Task: estimate the r²SCAN result for a freestanding 2.23-nm-thick (110)-oriented thin film of NiAl in Pm-3m (number of atomic layers: 11, T: 300 K, transport axis: [1-10]) (remark: not checked against measurements).
Answer: ballistic conductance per width (Fermi level shifted by -0.2 eV) 25.0 G₀/nm, ballistic conductance per width (Fermi level shifted by -0.1 eV) 25.8 G₀/nm, ballistic conductance per width (Fermi level shifted by +0.1 eV) 25.5 G₀/nm and ballistic conductance per width (Fermi level shifted by +0.2 eV) 25.7 G₀/nm

Q: What does HSE06 (relaxed in HSE06) + transition-state theory with r2SCAN prefactors give for interstitial hydrogen in amorphous indium gallium oxide (In:Ga = 1:5) (averaged over samples) (remark: a learned potential made the glass; the activation energy is too high, to judge by measurements)?
A: The log10 of the defect's diffusivity in cm²/s (charge +1, at 100 °C) is -19.7, the log10 of the defect's diffusivity in cm²/s (charge +1, at 200 °C) is -15.8, the log10 of the defect's diffusivity in cm²/s (charge +1, at 300 °C) is -13.2 and the log10 of the defect's diffusivity in cm²/s (charge +1, at 400 °C) is -11.5.

Q: What does LAK on r2SCAN geometries give for a Zn atom (bonded to 4 O; 2.95 Å from the defect) at an O vacancy holding one H (charge -1; as H on metal; the missing O was bonded to 4 Zn; nearest metals Zn at 1.9 Å, Zn at 2.1 Å, Zn at 2.1 Å, Zn at 2.8 Å and Zn at 3.0 Å) in amorphous multicomponent oxide with In, Ga and Zn cations in a mole ratio of 1:1:4 (remark: such values missed their lab check; a learned potential made the glass; it may ionize in a larger cell; metals trap two of the electrons, and in HSE06 such forms are almost never as stable as charge +1)?
A: The quadrupole coupling C_Q of ⁶⁷Zn is -13.5 MHz.

Q: What does LAK ΔSCF on r2SCAN geometries give for an O atom (neighbours Ga at 1.83 Å (which has 4 O), In at 2.11 Å (5 O), In at 2.14 Å (5 O)) in amorphous In-Ga-Zn oxide (In:Ga:Zn = 4:2:3) (defect-free, quenched sample 2) (remark: not checked against measurements; a learned potential made the glass)?
A: The core-level O 1s binding-energy shift (relative to its element's mean in the defect-free film) is -0.25 eV.

Q: What does HISS give for an O vacancy near the interface of Al2O3 on As-terminated In0.5Ga0.5As(001) (2.8 Å into the amorphous Al2O3 from interface 1, the upper As-terminated (001) face of In0.5Ga0.5As against Al2O3, at a site bonded to 3 Al, Fermi level at the VBM of In0.5Ga0.5As, against O2 molecules) (remark: one site in one model; not checked against measurements)?
A: The formation energy (charge 0) is 6.71 eV.

Q: What does PBE0-D3(BJ) on r2SCAN+rVV10 geometries give for the reaction Si-O + HBr → Si-Br + H-O of one molecule with one Si-O bond in SiO2 glass (for one 1.63 Å Si–O bond chosen for its low-energy transition state, attacked Si coordinated by 4 O, leaving O by 2 Si, Si–O–Si angle 122°) (remark: a learned potential made the glass)?
A: The theoretical gap of the cell at Γ (before the molecule comes) is 8.25 eV, the theoretical gap of the cell at Γ (with the molecule beside it, before it reacts) is 7.34 eV, the theoretical gap of the cell at Γ (at the transition state) is 6.80 eV and the theoretical gap of the cell at Γ (in the product) is 7.37 eV.

Task: estimate the PBEsol on HSE06 geometries result for a W atom occupying a Si lattice site (WSi) in 4H-SiC (4H polytype, charge 0, spin 1, on the quasi-cubic site of Si, about C3v symmetry, nucleus: C with 3 Si at 1.87 to 1.88 Å and 1 W at 2.07 Å, 2.07 Å from the atom with the most spin).
Answer: isotropic ¹³C hyperfine coupling a -11.8 MHz, axial ¹³C hyperfine coupling b (A∥ = a + 2b) -0.20 MHz and net spin on the atom (in its Voronoi cell) 0.064 electrons

Task: estimate the r²SCAN result for an O atom (bonded to 1 Ga and 2 Zn; 3.84 Å from the defect) at an O vacancy holding two H (charge +2; as one H on metal and a hydroxyl; the missing O was bonded to 2 In and 1 Zn; nearest metals In at 2.1 Å, In at 2.1 Å, Zn at 2.6 Å, Zn at 3.6 Å and Zn at 3.6 Å) in amorphous InGaZnO4 of low density (5.53 g/cm³) (remark: such values missed their lab check; a learned potential made the glass).
Answer: quadrupole coupling C_Q of ¹⁷O 4.53 MHz and field-gradient asymmetry η 0.63